RbAuO$_{2}$ (Cmcm) was studied in evGW0 from r²SCAN, where its least direct gap by evGW0 equals 4.98 eV.
Within evGW0 from r²SCAN, Sc$_{4}$Hf$_{3}$O$_{12}$ (R3) is found to have a least direct gap by evGW0 of 7.13 eV.
Within evGW0 from r²SCAN, Cd3(BO3)2 (P-1) is found to have a least direct gap by evGW0 of 4.51 eV.
Within evGW0 from r²SCAN, Li2HgSn2F12 (Cmm2) is found to have a least direct gap by evGW0 of 7.75 eV.
YIn$_{2}$(BO$_{3}$)$_{3}$ (P$\bar{3}$c1) was studied in evGW0 from r²SCAN, where its least direct gap by evGW0 equals 6.92 eV.
Ba$_{3}$SrGa$_{2}$Sb$_{2}$O$_{12}$ (P6$_{3}$mc) was studied in evGW0 from r²SCAN, where its least direct gap by evGW0 equals 4.04 eV.
Within evGW0 from r²SCAN, CuGeSiP3 (Cc) is found to have a least direct gap by evGW0 of 1.14 eV.
Within evGW0 from r²SCAN, wurtzite SiC is found to have a least direct gap by evGW0 of 5.51 eV. When SiC (cubic, F-43m) is measured, the smallest direct gap is 6.0 eV (300 K).